According to r2SCAN, ErNbO4 (C2/c) has a hole eff. mass (22° from bc-plane normal) of 1.3 m₀, a m_h* (22° from c) of 2.4 m₀ and a hole effective mass along the b axis of 7.8 m₀.
At the r2SCAN level, CaBi₂O₄ (Imma, orthorhombic) shows an a-axis hole effective mass of 1.1 m₀, a hole effective mass along the b axis of 1.8 m₀ and a c-axis hole effective mass of 6.5 m₀.
At the r2SCAN+U level, manganese metatitanate (R3̄c, rhombohedral) shows a hole eff. mass (ab plane) of 6.1 m₀ and a c-axis hole effective mass of 6.6 m₀.
At the r2SCAN+rVV10 level, CsRbK2OCl2 (I4mm) shows a hole eff. mass (ab plane) of 1.2 m₀.
According to r2SCAN+U, Na₂NiCoF₈ (Cmmm, orthorhombic) has a c-axis hole effective mass of 4.1 m₀.
According to r2SCAN, PbCd₃(CO₃)₄ (R32, rhombohedral) has a hole eff. mass (ab plane) of 1.9 m₀ and a c-axis hole effective mass of 3.8 m₀.
According to r2SCAN, Li₂SrCrN₃ (Pbca, orthorhombic) has a hole effective mass along the b axis of 1.9 m₀, an a-axis hole effective mass of 3.5 m₀ and a c-axis hole effective mass of 8.4 m₀.
According to r2SCAN+rVV10, CsK2AgO (P4/mmm) has a hole eff. mass (ab plane) of 20 m₀ and a c-axis hole effective mass of 0.40 m₀.
According to r2SCAN+rVV10, C₂₆H₃₄N₄O₆S₂ (P1̄, triclinic) has an effective mass of holes at 18° to the ac-plane normal of 2.9 m₀ and a m_h* (2° from c) of 12 m₀.
At the r2SCAN level, tri-alpha-PbO2-type zinc tantalate shows an a-axis hole effective mass of 1.2 m₀, a c-axis hole effective mass of 4.2 m₀ and a hole effective mass along the b axis of 5.6 m₀.
According to r2SCAN, NaLiSiAs2 (C2/m) has a hole effective mass along the b axis of 0.25 m₀ and an a-axis hole effective mass of 1.2 m₀.
According to r2SCAN+U+rVV10, Cs₂VI₄Br₂ (P1̄, triclinic) has a [011̄] hole mass of 0.63 m₀, a hole effective mass at 25° from [101̄] of 1.6 m₀ and a hole effective mass at 10° from [111] of 11 m₀.